Relaxed structures from a DFT study of TiSi2 (Fddd); C54 structure, axes b < a < c, in uniaxial strain normal to (010)

They can include metastable forms, forms that only their symmetry keeps from distorting, and reference structures, such as a clean host or a free molecule. Many lattices were held, and may come from another functional.

The crystal (TiSi2), relaxed in r2SCAN with its uniaxial tensile strain held at 1.2% and no other strain:
{"group": "Fddd", "origin": 2, "cell": {"a": 4.839, "b": 8.234, "c": 8.514}, "sites": [["Si", "16f", 0.125, 0.2877, 0.125], ["Ti", "8b", 0.125, 0.125, 0.625]]}

The crystal (TiSi2), relaxed in r2SCAN with its uniaxial tensile strain held at 3% and no other strain:
{"group": "Fddd", "origin": 2, "cell": {"a": 4.925, "b": 8.234, "c": 8.514}, "sites": [["Si", "16f", 0.125, 0.288, 0.125], ["Ti", "8b", 0.125, 0.125, 0.625]]}

The crystal (TiSi2), relaxed in r2SCAN with its uniaxial tensile strain held at 6% and no other strain:
{"group": "Fddd", "origin": 2, "cell": {"a": 5.068, "b": 8.234, "c": 8.514}, "sites": [["Si", "16f", 0.125, 0.2888, 0.125], ["Ti", "8b", 0.125, 0.125, 0.625]]}

The crystal (TiSi2), relaxed in r2SCAN with its uniaxial tensile strain held at 9% and no other strain:
{"group": "Fddd", "origin": 2, "cell": {"a": 5.212, "b": 8.234, "c": 8.514}, "sites": [["Si", "16f", 0.125, 0.2895, 0.125], ["Ti", "8b", 0.125, 0.125, 0.625]]}

The crystal (TiSi2), relaxed in r2SCAN with its uniaxial tensile strain held at 12% and no other strain:
{"group": "Fddd", "origin": 2, "cell": {"a": 5.355, "b": 8.234, "c": 8.514}, "sites": [["Si", "16f", 0.125, 0.2904, 0.125], ["Ti", "8b", 0.125, 0.125, 0.625]]}

The crystal (TiSi2), relaxed in r2SCAN with its uniaxial tensile strain held at 15% and no other strain:
{"group": "Fddd", "origin": 2, "cell": {"a": 5.499, "b": 8.234, "c": 8.514}, "sites": [["Si", "16f", 0.125, 0.2912, 0.125], ["Ti", "8b", 0.125, 0.125, 0.625]]}

The crystal (TiSi2), relaxed in r2SCAN with its uniaxial tensile strain held at 18% and no other strain:
{"group": "Fddd", "origin": 2, "cell": {"a": 5.642, "b": 8.234, "c": 8.514}, "sites": [["Si", "16f", 0.125, 0.2922, 0.125], ["Ti", "8b", 0.125, 0.125, 0.625]]}

The crystal (TiSi2), relaxed in r2SCAN with its uniaxial tensile strain held at 24% and no other strain:
{"group": "Fddd", "origin": 2, "cell": {"a": 5.929, "b": 8.234, "c": 8.514}, "sites": [["Si", "16f", 0.125, 0.2969, 0.125], ["Ti", "8b", 0.125, 0.125, 0.625]]}

The crystal (TiSi2), relaxed in r2SCAN with its uniaxial tensile strain held at 21% and no other strain:
{"group": "Fddd", "origin": 2, "cell": {"a": 5.786, "b": 8.234, "c": 8.514}, "sites": [["Si", "16f", 0.125, 0.2946, 0.125], ["Ti", "8b", 0.125, 0.125, 0.625]]}

The crystal (TiSi2), relaxed in r2SCAN with its uniaxial tensile strain held at 19.38% and no other strain:
{"group": "Fddd", "origin": 2, "cell": {"a": 5.708, "b": 8.234, "c": 8.514}, "sites": [["Si", "16f", 0.125, 0.2934, 0.125], ["Ti", "8b", 0.125, 0.125, 0.625]]}

The crystal (TiSi2), relaxed in PBEsol with its uniaxial tensile strain held at 1.2% and no other strain:
{"group": "Fddd", "origin": 2, "cell": {"a": 4.821, "b": 8.185, "c": 8.499}, "sites": [["Si", "16f", 0.125, 0.289, 0.125], ["Ti", "8b", 0.125, 0.125, 0.625]]}

The crystal (TiSi2), relaxed in PBEsol with its uniaxial tensile strain held at 3% and no other strain:
{"group": "Fddd", "origin": 2, "cell": {"a": 4.907, "b": 8.185, "c": 8.499}, "sites": [["Si", "16f", 0.125, 0.2893, 0.125], ["Ti", "8b", 0.125, 0.125, 0.625]]}

The crystal (TiSi2), relaxed in PBEsol with its uniaxial tensile strain held at 6% and no other strain:
{"group": "Fddd", "origin": 2, "cell": {"a": 5.05, "b": 8.185, "c": 8.499}, "sites": [["Si", "16f", 0.125, 0.29, 0.125], ["Ti", "8b", 0.125, 0.125, 0.625]]}

The crystal (TiSi2), relaxed in PBEsol with its uniaxial tensile strain held at 9% and no other strain:
{"group": "Fddd", "origin": 2, "cell": {"a": 5.193, "b": 8.185, "c": 8.499}, "sites": [["Si", "16f", 0.125, 0.2909, 0.125], ["Ti", "8b", 0.125, 0.125, 0.625]]}

The crystal (TiSi2), relaxed in PBEsol with its uniaxial tensile strain held at 12% and no other strain:
{"group": "Fddd", "origin": 2, "cell": {"a": 5.336, "b": 8.185, "c": 8.499}, "sites": [["Si", "16f", 0.125, 0.2917, 0.125], ["Ti", "8b", 0.125, 0.125, 0.625]]}

The crystal (TiSi2), relaxed in PBEsol with its uniaxial tensile strain held at 15% and no other strain:
{"group": "Fddd", "origin": 2, "cell": {"a": 5.479, "b": 8.185, "c": 8.499}, "sites": [["Si", "16f", 0.125, 0.2924, 0.125], ["Ti", "8b", 0.125, 0.125, 0.625]]}

The crystal (TiSi2), relaxed in PBEsol with its uniaxial tensile strain held at 18% and no other strain:
{"group": "Fddd", "origin": 2, "cell": {"a": 5.621, "b": 8.185, "c": 8.499}, "sites": [["Si", "16f", 0.125, 0.2932, 0.125], ["Ti", "8b", 0.125, 0.125, 0.625]]}

The crystal (TiSi2), relaxed in PBEsol with its uniaxial tensile strain held at 24% and no other strain:
{"group": "Fddd", "origin": 2, "cell": {"a": 5.907, "b": 8.185, "c": 8.499}, "sites": [["Si", "16f", 0.125, 0.297, 0.125], ["Ti", "8b", 0.125, 0.125, 0.625]]}

The crystal (TiSi2), relaxed in PBEsol with its uniaxial tensile strain held at 21% and no other strain:
{"group": "Fddd", "origin": 2, "cell": {"a": 5.764, "b": 8.185, "c": 8.499}, "sites": [["Si", "16f", 0.125, 0.2951, 0.125], ["Ti", "8b", 0.125, 0.125, 0.625]]}

The crystal (TiSi2), relaxed in PBEsol with its uniaxial tensile strain held at 27% and no other strain:
{"group": "Fddd", "origin": 2, "cell": {"a": 6.05, "b": 8.185, "c": 8.499}, "sites": [["Si", "16f", 0.125, 0.2993, 0.125], ["Ti", "8b", 0.125, 0.125, 0.625]]}

The crystal (TiSi2), relaxed in RPBE with its uniaxial tensile strain held at 1.2% and no other strain:
{"group": "Fddd", "origin": 2, "cell": {"a": 4.892, "b": 8.318, "c": 8.601}, "sites": [["Si", "16f", 0.125, 0.2878, 0.125], ["Ti", "8b", 0.125, 0.125, 0.625]]}

The crystal (TiSi2), relaxed in RPBE with its uniaxial tensile strain held at 3% and no other strain:
{"group": "Fddd", "origin": 2, "cell": {"a": 4.979, "b": 8.318, "c": 8.601}, "sites": [["Si", "16f", 0.125, 0.2881, 0.125], ["Ti", "8b", 0.125, 0.125, 0.625]]}

The crystal (TiSi2), relaxed in RPBE with its uniaxial tensile strain held at 6% and no other strain:
{"group": "Fddd", "origin": 2, "cell": {"a": 5.124, "b": 8.318, "c": 8.601}, "sites": [["Si", "16f", 0.125, 0.2889, 0.125], ["Ti", "8b", 0.125, 0.125, 0.625]]}

The crystal (TiSi2), relaxed in RPBE with its uniaxial tensile strain held at 9% and no other strain:
{"group": "Fddd", "origin": 2, "cell": {"a": 5.269, "b": 8.318, "c": 8.601}, "sites": [["Si", "16f", 0.125, 0.2897, 0.125], ["Ti", "8b", 0.125, 0.125, 0.625]]}

The crystal (TiSi2), relaxed in RPBE with its uniaxial tensile strain held at 12% and no other strain:
{"group": "Fddd", "origin": 2, "cell": {"a": 5.414, "b": 8.318, "c": 8.601}, "sites": [["Si", "16f", 0.125, 0.2905, 0.125], ["Ti", "8b", 0.125, 0.125, 0.625]]}

The crystal (TiSi2), relaxed in RPBE with its uniaxial tensile strain held at 15% and no other strain:
{"group": "Fddd", "origin": 2, "cell": {"a": 5.559, "b": 8.318, "c": 8.601}, "sites": [["Si", "16f", 0.125, 0.2911, 0.125], ["Ti", "8b", 0.125, 0.125, 0.625]]}

The crystal (TiSi2), relaxed in RPBE with its uniaxial tensile strain held at 18% and no other strain:
{"group": "Fddd", "origin": 2, "cell": {"a": 5.704, "b": 8.318, "c": 8.601}, "sites": [["Si", "16f", 0.125, 0.2921, 0.125], ["Ti", "8b", 0.125, 0.125, 0.625]]}

The crystal (TiSi2), relaxed in RPBE with its uniaxial tensile strain held at 24% and no other strain:
{"group": "Fddd", "origin": 2, "cell": {"a": 5.994, "b": 8.318, "c": 8.601}, "sites": [["Si", "16f", 0.125, 0.2961, 0.125], ["Ti", "8b", 0.125, 0.125, 0.625]]}

The crystal (TiSi2), relaxed in RPBE with its uniaxial tensile strain held at 21% and no other strain:
{"group": "Fddd", "origin": 2, "cell": {"a": 5.849, "b": 8.318, "c": 8.601}, "sites": [["Si", "16f", 0.125, 0.2941, 0.125], ["Ti", "8b", 0.125, 0.125, 0.625]]}
